the bcc W(110) / Si-terminated fluorite NiSi2(111) junction, listed from the bottom up, matched at 15:8 surface cells, strained by up to 2%, each crystal's close-packed rows turned from the last one's by 5° by r2SCAN meta-GGA (remark: an idealized interface) → net Bader charge of the lower W normalized to interface area 1.9 e/nm², upper-NiSi$_{2}$ net Bader charge per unit area -1.9 e/nm²
Cu(111) with a 1 ML pseudomorphic Ru cap by r2SCAN+rVV10 (remark: the slab's magnetism may be an artefact; the added element's arrangement is assumed) → vacuum work function 5.6 eV
AlH2Cp adsorbed on Al-terminated γ-TiAl(110) by r2SCAN+rVV10//rev-vdW-DF2 (remark: the same calculation in rev-vdW-DF2 missed its lab check on binding energies; a bond is so stretched that an adsorbate may be little more than its pieces; some starts fell apart, so it may be short-lived; the slab's lower magnetic state isn't used) → adsorption Gibbs free energy ΔG$_{ads}$(T, p) at T = 200 °C and p = 10 Pa, harmonic approximation -1.10 eV, adsorption Gibbs free energy ΔG$_{ads}$(T, p) at T = 300 °C and p = 10 Pa, harmonic approximation -0.83 eV, adsorption Gibbs free energy ΔG$_{ads}$(T, p) at T = 400 °C and p = 10 Pa, harmonic approximation -0.56 eV
a-GaZnO (Ga:Zn = 1:1), Zn atom (bonded to 4 O; to 5 O without the defect; 2.61 Å from the defect) at interstitial H (charge -1; as a hydroxyl; nearest metals Ga at 2.2 Å, Ga at 2.4 Å, Zn at 2.4 Å, Zn at 2.6 Å and Zn at 2.7 Å) by r2SCAN meta-GGA (remark: not checked against measurements; a learned potential made the glass; metals trap two of the electrons, and in HSE06 such forms are almost never as stable as charge +1; includes a lasting rearrangement of the glass; without the cell's charged background, about 0.2 eV higher per unit of positive charge; with the core hole its sign may differ) → initial-state Zn 1s core-level shift (CLS) from the mean Zn binding energy in the defect-free film 0.15 eV, Zn 1s binding energy shift in the initial-state approximation, relative to the same atom without the defect -0.07 eV
wurtzite CoO(0001) with 5.7 bridging OH per nm² (a model of cobalt's native oxide), reaction [C5H7O2]* + MoCl5 → Cl* + [C5H7O2]MoCl4* at a full inhibitor layer of acetylacetone (enol) (bound by Hacac + OH* → C5H7O2* + H2O; 2.8 per nm²), 1.40 nm² cell, gas at 10 Pa by transition-state theory on r2SCAN+rVV10 (remark: not checked against measurements; from a constrained structure, not a true saddle; its electronic state is in doubt; the product can fall back, so it assumes a further step that takes 1 s; with estimated vibrations) → log₁₀ of the net reaction rate per surface site (s⁻¹) at 250 °C, side reactions ignored -12.4, log₁₀ of the net reaction rate per surface site (s⁻¹) at 400 °C, side reactions ignored -9.6, log₁₀ of the net reaction rate per surface site (s⁻¹) at 550 °C, side reactions ignored -7.8
CH3NCH2 adsorbed on Al/Ni-terminated NiAl(110) by optB88-vdW//rev-vdW-DF2 (remark: the same calculation in rev-vdW-DF2 missed its lab check) → energy of adsorption (negative = exothermic) -1.18 eV, energy of formation from CH$_{4}$(g), NH$_{3}$(g) and H$_{2}$(g) 1.87 eV
dissociative electron attachment to gas-phase PtOCl yielding PtO⁻ + Cl by CCSD(T)//ωB97X-D3(BJ) (remark: not checked against measurements; some of this molecule's thresholds have a large triples correction; a ground state's spin is unsure) → 0 K thermochemical limit for the reaction 1.10 eV
aqueous cleavage of the Si-O bond of Si(OH)3-OAl(OH)3⁻ (a cluster model of a silicate of Al) by water, in neat water with 3 additional explicit waters, associative route by r2SCAN-D4/SMD//B3LYP-D4 (remark: this method missed its lab check; the metal has fewer neighbors than in many solids, so may react far more easily than its film; the metal may hold too few waters; forms with a further bridge, which can be much lower, were left out) → Gibbs energy of activation at 25 °C taken as the largest increase from the reactants or any preceding minimum 103.9 kJ/mol, log10 of the per-bond transition state theory rate in s⁻¹ at 25 °C in pure H2O -5.4
OH-terminated α-cristobalite SiO$_{2}$(101) (4.9 single silanols/nm²), etch step H(g) → H (on its neighbour O), with none of the surface's bonds parted (the first reaction of H• near the Si-O back bond of (*O)2(*S)SiF; S in place of one of the site's O neighbours), surface unit cell of 1.63 nm² by ωB97M-V//r2SCAN+rVV10 (remark: not checked against measurements) → binding energy of the reactant on the surface before reaction (negative if bound) 0.04 eV, reaction energy with the separated reactants as the zero of energy 0.89 eV
gas-phase dissociation ZnEt(NHMe) → Zn(NHMe) + C2H5 by PBE0-D3(BJ)//ωB97X-D3(BJ) (remark: not checked against measurements) → bond cleavage energy at 0 K 2.84 eV
reaction Ti(N(CH3)2)2Cl* + AlH(CH3)2Cl* → Ti(N(CH3)2)2(CH3)Cl* + AlH(CH3)Cl* on Al-terminated Al3Ti(110) by optB88-vdW//rev-vdW-DF2 (remark: this method puts whole depositions too far uphill) → ΔE of reaction with adsorbates at infinite separation 0.01 eV
InN in P63mc, Al on In's site at the I1 stacking fault on (0001), charge 0 by PBEsol on r2SCAN geometries (remark: not checked against measurements) → E$_{seg}$ at the site nearest the fault plane, negative for binding 0.014 eV, segregation energy at the lowest-energy site near the fault (negative = bound) 0.001 eV
amorphous Si$_{3}$N$_{4}$ with 4.3 NH$_{2}$ and 4.3 NH per 100 Å² of surface, tetrakis(dimethylamido)hafnium adsorbed on a full inhibitor layer of butanoic acid (bound by nPrCOOH + NH2* → C4H7O2* + NH3; 4.3 per nm²), less one molecule per cell,, cell footprint 1.16 nm², gas pressure set to 10 Pa by transition-state theory on rev-vdW-DF2//r2SCAN+rVV10 (remark: not checked against measurements; one patch of a glass that a learned potential made; the slab has a lower form; with estimated vibrations) → log10(equilibrium coverage) of the molecularly adsorbed species at 250 °C, as a fraction of sites and with reactions neglected -9.7
C in Fd-3m, H at a substitutional site, uncharged, unpaired electrons: 1, H shifted off its ideal site, 1E20 defects per cm³ by HSE06 (partly with r2SCAN force constants) + T-matrix and Boltzmann transport (remark: the same calculation in r2SCAN missed its lab check; leaves out scattering by the defect's spin or reorientation; from a small supercell, whose images affect the defect strongly) → phonon thermal conductivity at 300 K with the defect's mass mismatch but unchanged force constants 1850 W/(m K), lattice thermal conductivity at 300 K with defect scattering from force-constant changes only 698 W/(m K)
additional aluminum atom in the amorphous Ti$_{42}$C$_{17}$N$_{41}$ matrix, initially placed in the largest voids and relaxed, averaged over sites by r2SCAN meta-GGA (remark: a learned potential made the glass) → net atomic charge of Al at its resting site from Bader analysis 2.48 e, Bader atomic volume of Al in the relaxed resting position 4.0 Å3, magnetic moment of Al at its equilibrium site 0.0 μB, relaxed NN distance around Al 1.88 Å
alpha-Al2O3 in R-3c, Si on Al's site, in its lowest form at each charge by HSE06 hybrid DFT (remark: not checked against measurements) → trap level E$_{t}$ − E$_{v}$ (-1/+1) 7.07 eV, rate of change with pressure of E$_{T}$ − E$_{V}$ for the (+1/-1) level 37 meV/GPa, linear pressure coefficient of E$_{CBM}$ − ε(+1/-1) 14 meV/GPa